First-principles data

| formula | method | remark | surface binding energy of the adsorbate, Eb (negative if bound) [eV] | formation energy relative to Al(s), CH4(g), HI(g) and H2(g) [eV] |
|---|---|---|---|---|
| Al(CH3)I2/D0_23-ZrAl3(110) (Al-terminated) | RPBE//rev-vdW-DF2 | the same calculation in rev-vdW-DF2 missed its lab check; some starts fell apart, so it may be short-lived | -1.02 | -2.26 |